Computed values

According to r2SCAN, triclinic Rb<sub>2</sub>NaNpF<sub>6</sub> (space group P-1, no. 2) has an average volume per atom of 18.5 Å³ per atom.
According to r2SCAN, PdAg2Au (space group P4/mmm) has an intensity reflection coefficient at 450 nm of 47 %, an intensity reflection coefficient at 550 nm of 59 %, an intensity reflection coefficient at 633 nm of 66 % and an intensity reflection coefficient at 650 nm of 66 %.
According to r2SCAN, TbPd2Ge2 (space group I4/mmm) has an ε<sub>2</sub>^inter(3 eV) of 9.0 and an ε<sub>2</sub>^inter(5 eV) of 8.2.
According to r2SCAN, rhombohedral LaRuPd<sub>2</sub>Al<sub>4</sub> (space group R-3m, no. 166) has a volume-normalized absorption cross section of a small nanosphere in water (400–700 nm) of 20 μm²/μm³ and a volume-normalized absorption cross section of a small nanosphere in water (700–1350 nm) of 6.6 μm²/μm³.
According to r2SCAN, monoclinic SrZrSi<sub>2</sub>O<sub>7</sub> (space group C2, no. 5) has an average Bader charge of Sr of 1.66 e, an average Bader charge of Zr of 2.76 e, an average Bader charge of Si of 3.32 e and an average Bader charge of O of -1.58 e.
At the r²SCAN+U+rVV10 level, monoclinic V<sub>6</sub>O<sub>5</sub>F<sub>19</sub> (space group Cm, no. 8) shows an average volume per atom of 11.9 Å³ per atom.
According to HSE06, monoclinic LaSc<sub>3</sub>Se<sub>6</sub> (space group P2<sub>1</sub>/m, no. 11) has a calculated smallest direct band-gap energy E<sub>g</sub>,dir of 1.05 eV and a calculated E<sub>g</sub> (with SOC) of 1.00 eV.
At the r2SCAN level, tetragonal Np<sub>2</sub>Ti<sub>2</sub>O<sub>5</sub>S<sub>2</sub> (space group I4/mmm, no. 139) shows an E<sub>hull</sub> of 0.0 meV/atom, a cohesive energy (E<sub>coh</sub>) of 6.54 eV atom⁻¹, a crystal density of 6.93 g/cm3 and a heat of formation with spin-orbit effects included of -3.039 eV atom⁻¹.
According to r2SCAN, Fe2VSn (space group Fm-3m) has a net magnetic moment μ of 0.00 Bohr magnetons per atom.
According to r2SCAN, tetragonal Sr<sub>6</sub>ZnIn (space group I4/mmm, no. 139) has an average Bader charge of Sr of 0.64 e, an average Bader charge of Zn of -1.62 e and an average Bader charge of In of -2.23 e.
According to r2SCAN, tetragonal Mn<sub>4</sub>Fe<sub>2</sub>GeSi (space group P-4m2, no. 115) has a calculated bandgap energy of 0.00 eV.
According to r2SCAN, tetragonal GdNi<sub>4</sub>As<sub>2</sub> (space group P4<sub>2</sub>/mnm, no. 136) has a partial DOS of Gd 5d states at E<sub>F</sub> per eV and Gd atom of 0.50, a partial DOS of Gd 4f states at E<sub>F</sub> per eV and Gd atom of 0.038, a partial DOS of Ni 3d states at E<sub>F</sub> per eV and Ni atom of 0.89, a partial DOS of As 4s states at E<sub>F</sub> per eV and As atom of 0.022 and a partial DOS of As 4p states at E<sub>F</sub> per eV and As atom of 0.37.
At the r²SCAN+rVV10 level, monoclinic K<sub>6</sub>BrCl<sub>5</sub> (space group C2/m, no. 12) shows an average atomic basin volume of potassium from Bader analysis of 21.4 Å3, an average atomic basin volume of bromine from Bader analysis of 45.7 Å3 and an average atomic basin volume of chlorine from Bader analysis of 39.7 Å3.
At the r2SCAN level, tetragonal Ca<sub>2</sub>Zn<sub>4</sub>AlSi<sub>3</sub> (space group P-4m2, no. 115) shows an ε<sub>2</sub>^inter(3 eV) of 22 and an ε<sub>2</sub>^inter(5 eV) of 6.8.
At the r²SCAN shifted to the HSE06 gap level, tetragonal Bi<sub>16</sub>O<sub>25</sub> (space group I-42m, no. 121) shows a calculated absorption threshold measured from the band-gap energy of 0.00 eV, a direct optical absorption onset E<sub>onset</sub> at 10 μm⁻¹ of 0.66 eV, a direct optical absorption coefficient α at λ = 589 nm of 3.6 per μm and an ideal PCE at 0.5 μm absorber thickness (direct transitions only) of 16.0 %.
According to r2SCAN, monoclinic MgGa<sub>2</sub>O<sub>4</sub> (space group Cm, no. 8) has an average Bader charge of Mg of 1.75 e, an average Bader charge of Ga of 1.97 e and an average Bader charge of O of -1.42 e.
According to r²SCAN+U shifted to the HSE06 gap, rhombohedral Cr<sub>2</sub>W<sub>3</sub>O<sub>12</sub> (space group R-3, no. 148) has a refractive index at 589 nm (E ⊥ c) of 1.89 and a RI at 589 nm (along c) of 1.87.
According to r2SCAN, monoclinic AuGe<sub>2</sub> (space group C2/c, no. 15) has a heat of formation of 0.11 eV atom⁻¹.
At the r2SCAN level, Ba3Cu2Ga9 (space group Immm) shows a partial DOS of Ba 5d states at E<sub>F</sub> per eV and Ba atom of 0.43, a partial DOS of Cu 3d states at E<sub>F</sub> per eV and Cu atom of 0.10, a partial DOS of Ga 4s states at E<sub>F</sub> per eV and Ga atom of 0.059 and a partial DOS of Ga 4p states at E<sub>F</sub> per eV and Ga atom of 0.27.
At the r2SCAN level, monoclinic Mg<sub>3</sub>Sn<sub>7</sub> (space group C2/m, no. 12) shows an incompressibility of 50 GPa.
At the r2SCAN level, V2MoMn3 (space group P4/mmm) shows a volume dependence of the magnetic moment, ∂ln m/∂ln V of 2.29 and a bulk modulus under hydrostatic loading of 100 GPa.
According to r2SCAN, tetragonal Ta<sub>5</sub>WMn<sub>4</sub> (space group P4/mmm, no. 123) has a number of electrons in occupied 5d states per Ta atom of 4.0, an E<sub>F</sub>-referenced center of mass of the occupied Ta 5d partial DOS of -2.70 eV, a number of electrons in occupied 5d states per W atom of 5.0, an E<sub>F</sub>-referenced center of mass of the occupied W 5d partial DOS of -2.41 eV, a number of electrons in occupied 3d states per Mn atom of 6.0 and an E<sub>F</sub>-referenced center of mass of the occupied Mn 3d partial DOS of -1.84 eV.
According to r²SCAN+rVV10, tetragonal AgInSnBr<sub>6</sub> (space group P4<sub>2</sub>nm, no. 102) has an average atomic basin volume of silver from Bader analysis of 19.9 Å3, an average atomic basin volume of indium from Bader analysis of 15.6 Å3, an average atomic basin volume of tin from Bader analysis of 23.1 Å3 and an average atomic basin volume of bromine from Bader analysis of 36.9 Å3.
At the r2SCAN level, triclinic Eu<sub>2</sub>(C<sub>2</sub>O<sub>4</sub>)(HPO<sub>3</sub>)<sub>2</sub>·4H<sub>2</sub>O (space group P-1, no. 2) shows an effective mass of electrons of 18.00 m_0.
At the r2SCAN level, trigonal Sr<sub>2</sub>PdZn<sub>6</sub> (space group P-3m1, no. 164) shows an average atomic basin volume of strontium from Bader analysis of 18.7 Å3, an average atomic basin volume of palladium from Bader analysis of 25.1 Å3 and an average atomic basin volume of zinc from Bader analysis of 19.3 Å3.
According to r2SCAN, La3Co2Zn2 (space group C2/m) has an average volume per atom of 24.1 Å³ per atom.
At the r²SCAN+rVV10 level, triclinic C<sub>11</sub>H<sub>8</sub>Fe<sub>2</sub>O<sub>8</sub>S<sub>3</sub> (space group P-1, no. 2) shows a number of electrons in occupied 3d states per Fe atom of 6.9, a barycentre of the filled part of the Fe 3d band referenced to the valence band edge E<sub>v</sub> of -1.96 eV, a number of electrons in occupied 1s states per H atom of 0.6, a barycentre of the filled part of the H 1s band referenced to the valence band edge E<sub>v</sub> of -5.68 eV, a number of electrons in occupied 2p states per C atom of 2.4 and a barycentre of the filled part of the C 2p band referenced to the valence band edge E<sub>v</sub> of -5.79 eV.
According to r2SCAN, trigonal ScHfCu<sub>2</sub>Sn<sub>2</sub> (space group P3m1, no. 156) has an absolute value of eQV_zz/h at the hafnium nucleus of 1045 MHz and a maximum hafnium nuclear quadrupole resonance (NQR) frequency of 224 MHz.
At the r²SCAN with spin–orbit coupling level, orthorhombic V<sub>4</sub>Cr<sub>3</sub>Co (space group Pmmm, no. 47) shows a cobalt orbital moment m<sub>orb</sub> for S ∥ a of 0.046 μ_B and an orbital contribution to the Co magnetic moment with spins oriented along the c axis of 0.048 μ_B.
At the r²SCAN+rVV10 level, triclinic Na<sub>3</sub>VO<sub>2</sub>(HIO<sub>6</sub>)·5H<sub>2</sub>O (space group P-1, no. 2) shows an average atomic basin volume of sodium from Bader analysis of 8.4 Å3, an average atomic basin volume of vanadium from Bader analysis of 6.8 Å3, an average atomic basin volume of hydrogen from Bader analysis of 1.8 Å3, an average atomic basin volume of iodine from Bader analysis of 8.6 Å3 and an average atomic basin volume of oxygen from Bader analysis of 16.7 Å3.
According to r2SCAN, monoclinic Cr<sub>2</sub>Ni<sub>6</sub>Pd (space group C2/m, no. 12) has a partial DOS of Cr 3d states at E<sub>F</sub> per eV and Cr atom of 0.96, a partial DOS of Ni 3d states at E<sub>F</sub> per eV and Ni atom of 1.11 and a partial DOS of Pd 4d states at E<sub>F</sub> per eV and Pd atom of 0.46.
According to r²SCAN+rVV10, orthorhombic SrAl<sub>4</sub>Se<sub>7</sub> (space group Pmn2<sub>1</sub>, no. 31) has a bulk-to-shear modulus ratio of 2.04, a P-wave velocity V<sub>P</sub> of 3.12 km s⁻¹, a v<sub>t</sub> of 1.70 km s⁻¹, a v<sub>m</sub> of 1.90 km s⁻¹, a Debye temperature T<sub>D</sub> of 190 K and a minimum lattice thermal conductivity of 0.41 W/m-K.